First-principles data

r2SCAN+rVV10//rev-vdW-DF2 run on the reaction CF3C(O)CHC(CF)O* → CF2C(O)CHC(CF)O* + F* on Al/Cu-terminated η2-CuAl(001) (axes b < c < a) (remark: not checked against measurements) finished: energy change of the surface reaction, each species adsorbed on its own = -1.55 eV
rev-vdW-DF2 run on bond-breaking step that turns adsorbed PH2 into adsorbed PH plus hydrogen adatom on Al/Ru-terminated RuAl(110) (remark: not checked against measurements) finished: energy change of the surface reaction, each species adsorbed on its own = -0.34 eV
PBE0-D3(BJ) on r2SCAN+rVV10 geometries run on amorphous Y2Si2O7 network, reaction Si-O + NH3 → Si-NH2 + H-O of one molecule with one Si-O bond, at one 1.64 Å bond picked as typical, with the attacked Si bonded to 4 O, and the leaving O to 1 Si and 2 Y at angles of 121° and 128° to the bond (remark: the same calculation in r2SCAN+rVV10 missed its lab check on reaction energies; a learned potential made the glass; other bonds change too; the search is unsure in glasses with a metal) finished: ΔEr with respect to the isolated gas molecule and the empty glass host (exothermic if < 0) = 1.03 eV
RPBE//r2SCAN+rVV10 run on otherwise H-covered Ge(001)-2×1, reaction SiH3* + H* → SiH2* + H2(g) (elimination from an adsorbed fragment; the group's H leaves with the other site's H) at neighbouring atoms of two dimers in one row (Ge-SiH3 and Ge-H), 2.56 nm² cell (remark: not checked against measurements) finished: reaction energy to the separated products = 0.81 eV, energy of reaction to the adsorbed products (desorption not included) = 0.85 eV, ΔE_des of the gaseous product = -0.04 eV
r2SCAN on r2SCAN+rVV10 geometries run on organosilicate glass (SiCOH) with 25% of its bridges as Si-CH2-Si (Si32C16O48H32 model), reaction Si-C + HBr → Si-Br + H-C of one molecule with one Si-C bond, at one 1.85 Å bond picked as typical, with the attacked Si bonded to 2 O and 2 C, and the leaving C to 2 H and 2 Si at angles of 109°, 109° and 110° to the bond (remark: the same calculation in r2SCAN+rVV10 missed its lab check on reaction energies; the glass is a bond-switching model) finished: ΔEr with respect to the isolated gas molecule and the empty glass host (exothermic if < 0) = 0.72 eV
r2SCAN+rVV10 run on amorphous GeSe2 network, reaction Se-Se + CH3OH → Se-OCH3 + H-Se of one molecule with one Se-Se bond, at one 2.38 Å bond picked for a low transition state, with the attacked Se bonded to 1 Ge and 1 Se, and the leaving Se to 1 Ge and 1 Se at an angle of 96° to the bond (remark: this method missed its lab check on reaction energies; a learned potential made the glass; counted from a lower form of the glass) finished: ΔEr with respect to the isolated gas molecule and the empty glass host (exothermic if < 0) = 0.91 eV
RPBE//rev-vdW-DF2 run on the reaction Hf(CH3)2* → Hf(CH3)* + CH3* on Hf/N-terminated HfN(100) (remark: this method puts whole depositions too far uphill) finished: energy change of the surface reaction, each species adsorbed on its own = 0.66 eV
r2SCAN+rVV10//rev-vdW-DF2 run on Si-terminated HfSi(210) (axes b < c < a) step HI* + O* → OH* + I* (remark: not checked against measurements) finished: energy change of the surface reaction, each species adsorbed on its own = -0.61 eV